{"formula": "dissociation of adsorbed Mo(NH2)F5 into adsorbed Mo(NH)F5 and H on Mo/N-terminated β-Mo2N(001)", "xc": "harmonic transition-state theory on RPBE//rev-vdW-DF2", "log10 of the forward rate constant in s⁻¹ (200 °C)": 1.2, "log10 of the forward rate constant in s⁻¹ (300 °C)": 3.2, "log10 of the forward rate constant in s⁻¹ (400 °C)": 4.7, "log10 of the backward rate constant in s⁻¹ (300 °C, per site at unit coverages)": 1.9}
{"formula": "reaction MoCp(CO)2(NO)* → MoCp(CO)(NO)* + CO* on Mo(110) precovered with 11.4 H per nm²", "case": "1.75 nm² cell", "xc": "harmonic transition-state theory on rev-vdW-DF2", "remark": "this method missed its lab check on clean surfaces' barriers; an adsorbed state may be short-lived; the barrier may be too high, as the path starts above the reactants' lowest state; may be too fast, as any rise to the separated fragments isn't counted", "log10 of the forward rate constant in s⁻¹ (200 °C)": 0.9, "log10 of the forward rate constant in s⁻¹ (300 °C)": 3.0, "log10 of the forward rate constant in s⁻¹ (400 °C)": 4.5}
{"formula": "step in which adsorbed NH3 and adsorbed O react to give adsorbed NH2 and adsorbed OH on Al/Co-terminated CoAl(110)", "xc": "harmonic transition-state theory on r²SCAN+rVV10//rev-vdW-DF2", "remark": "the same calculation in rev-vdW-DF2 missed its lab check on barriers; a lower minimum lies just before the saddle; the slab's lower magnetic state isn't used", "log10 of the forward rate constant in s⁻¹ (200 °C, per site at unit coverages)": 3.9, "log10 of the forward rate constant in s⁻¹ (300 °C, per site at unit coverages)": 5.4, "log10 of the forward rate constant in s⁻¹ (400 °C, per site at unit coverages)": 6.4}
{"formula": "NiAl(110), Al/Ni-terminated: SiC* → C* + Si*", "xc": "harmonic transition-state theory on RPBE//rev-vdW-DF2", "log10 of the forward rate constant in s⁻¹ (200 °C)": 4.2, "log10 of the forward rate constant in s⁻¹ (300 °C)": 5.6, "log10 of the forward rate constant in s⁻¹ (400 °C)": 6.6, "log10 of the backward rate constant in s⁻¹ (300 °C, per site at unit coverages)": 6.1}
{"formula": "elementary step *SiI3OC(CH3)(CHC(CH3)(O)) → *SiI2OC(CH3)(CHC(CH3)(O)) + *I on the Si termination of RhSi(011) (structure type MnP, cell axes b < a < c)", "xc": "harmonic transition-state theory on rev-vdW-DF2", "remark": "this method missed its lab check on barriers; a lower, chelated state may have been missed", "log10 of the forward rate constant in s⁻¹ (200 °C)": 9.8, "log10 of the forward rate constant in s⁻¹ (300 °C)": 10.4, "log10 of the forward rate constant in s⁻¹ (400 °C)": 10.8}
{"formula": "HCN* → CH* + N* on the Si-terminated TaSi2(10-12) surface", "xc": "harmonic transition-state theory on RPBE//rev-vdW-DF2", "log10 of the forward rate constant in s⁻¹ (200 °C)": 4.5, "log10 of the forward rate constant in s⁻¹ (300 °C)": 6.0, "log10 of the forward rate constant in s⁻¹ (400 °C)": 7.1, "log10 of the reaction probability per collision from the gas (300 °C)": -1.1}
{"formula": "CH3CH2CH3* dissociation to CH3CH2CH2* + H* at the (10-15) surface of ruthenium", "xc": "harmonic transition-state theory on optB88-vdW//rev-vdW-DF2", "remark": "the same calculation in rev-vdW-DF2 missed its lab check on barriers", "log10 of the forward rate constant in s⁻¹ (200 °C)": 7.9, "log10 of the forward rate constant in s⁻¹ (300 °C)": 8.7, "log10 of the forward rate constant in s⁻¹ (400 °C)": 9.2, "log10 of the backward rate constant in s⁻¹ (300 °C, per site at unit coverages)": 5.3, "log10 of the reaction probability per collision from the gas (300 °C)": -1.6}
{"formula": "SiHBr* → SiH* + Br* on the Si-terminated tetragonal MoSi2(112) surface", "xc": "harmonic transition-state theory on rev-vdW-DF2", "remark": "this method missed its lab check on barriers", "log10 of the forward rate constant in s⁻¹ (200 °C)": 10.9, "log10 of the forward rate constant in s⁻¹ (300 °C)": 11.2, "log10 of the forward rate constant in s⁻¹ (400 °C)": 11.3}
{"formula": "Ta(NH2)Cl5* → Ta(NH)Cl5* + H* on the N-terminated ε-TaN(10-11) surface", "xc": "harmonic transition-state theory on r²SCAN+rVV10//rev-vdW-DF2", "remark": "the same calculation in rev-vdW-DF2 missed its lab check on barriers", "log10 of the forward rate constant in s⁻¹ (200 °C)": 9.3, "log10 of the forward rate constant in s⁻¹ (300 °C)": 9.9, "log10 of the forward rate constant in s⁻¹ (400 °C)": 10.4, "log10 of the backward rate constant in s⁻¹ (300 °C, per site at unit coverages)": -7.6}
{"formula": "decomposition of adsorbed AlH(CH3) to adsorbed AlH and adsorbed CH3 on Al-terminated θ-CuAl2(001)", "xc": "harmonic transition-state theory on rev-vdW-DF2", "remark": "this method missed its lab check on barriers", "log10 of the forward rate constant in s⁻¹ (200 °C)": 7.5, "log10 of the forward rate constant in s⁻¹ (300 °C)": 8.3, "log10 of the forward rate constant in s⁻¹ (400 °C)": 8.8, "log10 of the backward rate constant in s⁻¹ (300 °C, per site at unit coverages)": 9.1}
{"formula": "the reaction Rh(cyclo[C(CHCH3)CHCHCHCH])* → Rh* + cyclo[C(CHCH3)CHCHCHCH]* on Rh(211)", "xc": "harmonic transition-state theory on RPBE//rev-vdW-DF2", "remark": "close to its periodic image, so may depend on the cell's size", "log10 of the forward rate constant in s⁻¹ (200 °C)": 7.5, "log10 of the forward rate constant in s⁻¹ (300 °C)": 8.5, "log10 of the forward rate constant in s⁻¹ (400 °C)": 9.1, "log10 of the backward rate constant in s⁻¹ (300 °C, per site at unit coverages)": 10.2}
{"formula": "elementary step Ti(NH3)I* → Ti(NH3)* + I* at the N/Ti-terminated (100) surface of TiN", "xc": "harmonic transition-state theory on RPBE//rev-vdW-DF2", "log10 of the forward rate constant in s⁻¹ (200 °C)": 2.6, "log10 of the forward rate constant in s⁻¹ (300 °C)": 4.6, "log10 of the forward rate constant in s⁻¹ (400 °C)": 6.0}
{"formula": "reaction Si(CH3)(N(C(CH3)(NCH3))(CH3))* → Me-amd* + SiCH3* on Ni(111)", "case": "Me-amd: N,N'-dimethylacetamidinate", "xc": "harmonic transition-state theory on optB88-vdW//rev-vdW-DF2", "remark": "the same calculation in rev-vdW-DF2 missed its lab check on barriers", "log10 of the forward rate constant in s⁻¹ (200 °C)": 10.8, "log10 of the forward rate constant in s⁻¹ (300 °C)": 11.1, "log10 of the forward rate constant in s⁻¹ (400 °C)": 11.4, "log10 of the backward rate constant in s⁻¹ (300 °C, per site at unit coverages)": 9.2}
{"formula": "SiH2OCH(CH3)2(a) → CH3CH(CH3)O(a) + SiH2(a) on the Si-terminated (111) surface of TiSi2 with the C54 structure", "xc": "harmonic transition-state theory on RPBE//rev-vdW-DF2", "log10 of the forward rate constant in s⁻¹ (200 °C)": 10.8, "log10 of the forward rate constant in s⁻¹ (300 °C)": 11.3, "log10 of the forward rate constant in s⁻¹ (400 °C)": 11.6, "log10 of the backward rate constant in s⁻¹ (300 °C, per site at unit coverages)": 13.1}
{"formula": "CCHCHCHCCHC* dissociation into CCHCHCHC* and CHC* on Ir(111)", "xc": "harmonic transition-state theory on rev-vdW-DF2", "remark": "this method missed its lab check on barriers", "log10 of the forward rate constant in s⁻¹ (200 °C)": -2.0, "log10 of the forward rate constant in s⁻¹ (300 °C)": 0.9, "log10 of the forward rate constant in s⁻¹ (400 °C)": 3.0, "log10 of the backward rate constant in s⁻¹ (300 °C, per site at unit coverages)": 1.5}
{"formula": "reaction of adsorbed TiF4 with adsorbed AlCl2 to give adsorbed AlCl2F and adsorbed TiF3 on Al-terminated γ-TiAl(110)", "xc": "harmonic transition-state theory on r²SCAN+rVV10//rev-vdW-DF2", "remark": "the same calculation in rev-vdW-DF2 missed its lab check on barriers; the slab's lower magnetic state isn't used", "log10 of the forward rate constant in s⁻¹ (200 °C, per site at unit coverages)": 6.7, "log10 of the forward rate constant in s⁻¹ (300 °C, per site at unit coverages)": 7.8, "log10 of the forward rate constant in s⁻¹ (400 °C, per site at unit coverages)": 8.5}
{"formula": "WOI2* → WI2* + O* on the Si-terminated tetragonal WSi2(112) surface", "xc": "harmonic transition-state theory on rev-vdW-DF2", "remark": "this method missed its lab check on barriers; the surface itself rearranges; the saddle has no imaginary mode on a rigid slab; the barrier may be too low, as DFT didn't follow the whole path", "log10 of the forward rate constant in s⁻¹ (200 °C)": 6.8, "log10 of the forward rate constant in s⁻¹ (300 °C)": 7.9, "log10 of the forward rate constant in s⁻¹ (400 °C)": 8.6, "log10 of the backward rate constant in s⁻¹ (300 °C, per site at unit coverages)": 3.7}
{"formula": "reaction SiOC(CH3)(CHC(CH3)(O))* → acac* + Si* on Ni/Si-terminated NiSi(111)", "case": "acac: acetylacetonate", "xc": "harmonic transition-state theory on rev-vdW-DF2", "remark": "this method missed its lab check on barriers; the surface itself rearranges; the barrier may be too low, as DFT didn't follow the whole path", "log10 of the forward rate constant in s⁻¹ (200 °C)": 8.2, "log10 of the forward rate constant in s⁻¹ (300 °C)": 8.9, "log10 of the forward rate constant in s⁻¹ (400 °C)": 9.5, "log10 of the backward rate constant in s⁻¹ (300 °C, per site at unit coverages)": 3.7}
{"formula": "elementary step CH2CH* → C2H2* + H* at the Al/Sc-terminated (111) surface of Al3Sc", "xc": "harmonic transition-state theory on r²SCAN+rVV10//rev-vdW-DF2", "remark": "the same calculation in rev-vdW-DF2 missed its lab check on barriers", "log10 of the forward rate constant in s⁻¹ (200 °C)": 8.9, "log10 of the forward rate constant in s⁻¹ (300 °C)": 9.6, "log10 of the forward rate constant in s⁻¹ (400 °C)": 10.1, "log10 of the backward rate constant in s⁻¹ (300 °C, per site at unit coverages)": 6.2}
{"formula": "NbBr* + H* → Nb* + HBr* step on the Si-terminated (10-12) facet of NbSi2", "xc": "harmonic transition-state theory on optB88-vdW//rev-vdW-DF2", "remark": "the same calculation in rev-vdW-DF2 missed its lab check on barriers; only an estimate, as no saddle converged", "log10 of the forward rate constant in s⁻¹ (200 °C, per site at unit coverages)": -12.8, "log10 of the forward rate constant in s⁻¹ (300 °C, per site at unit coverages)": -8.2, "log10 of the forward rate constant in s⁻¹ (400 °C, per site at unit coverages)": -4.9}
{"formula": "surface reaction Ta(CH3CH(CH2)CH3)I4(ads) → TaI4(ads) + CH3CH(CH2)CH3(ads) on Al-terminated Al3Ta(110)", "xc": "harmonic transition-state theory on rev-vdW-DF2", "remark": "this method missed its lab check on barriers", "log10 of the forward rate constant in s⁻¹ (200 °C)": 10.7, "log10 of the forward rate constant in s⁻¹ (300 °C)": 11.0, "log10 of the forward rate constant in s⁻¹ (400 °C)": 11.2, "log10 of the backward rate constant in s⁻¹ (300 °C, per site at unit coverages)": 0.6}
{"formula": "surface reaction Mo(OH)Cl4_ads → MoCl4_ads + OH_ads on Mo3Si(110), Si termination", "xc": "harmonic transition-state theory on RPBE//rev-vdW-DF2", "log10 of the forward rate constant in s⁻¹ (200 °C)": 10.6, "log10 of the forward rate constant in s⁻¹ (300 °C)": 11.0, "log10 of the forward rate constant in s⁻¹ (400 °C)": 11.3, "log10 of the backward rate constant in s⁻¹ (300 °C, per site at unit coverages)": 8.6}
{"formula": "transfer of one (CH3)3CN ligand from adsorbed W((CH3)3CN)2 to the W(110) surface (leaving adsorbed W((CH3)3CN))", "xc": "harmonic transition-state theory on r²SCAN+rVV10//rev-vdW-DF2", "remark": "the same calculation in rev-vdW-DF2 missed its lab check on barriers; no saddle, and the path may rise further", "log10 of the forward rate constant in s⁻¹ (200 °C)": 4.9, "log10 of the forward rate constant in s⁻¹ (300 °C)": 6.2, "log10 of the forward rate constant in s⁻¹ (400 °C)": 7.2}
{"formula": "the reaction Ru(Me-amd)2(CO)2* → Ru(Me-amd)2(CO)* + CO* on Al-terminated RuAl(100)", "case": "Me-amd: N,N'-dimethylacetamidinate", "xc": "harmonic transition-state theory on rev-vdW-DF2", "remark": "this method missed its lab check on barriers; DFT didn't follow the whole path", "log10 of the forward rate constant in s⁻¹ (200 °C)": 3.4, "log10 of the forward rate constant in s⁻¹ (300 °C)": 5.1, "log10 of the forward rate constant in s⁻¹ (400 °C)": 6.4, "log10 of the backward rate constant in s⁻¹ (300 °C, per site at unit coverages)": -12.3, "log10 of the reaction probability per collision from the gas (300 °C)": 0.0}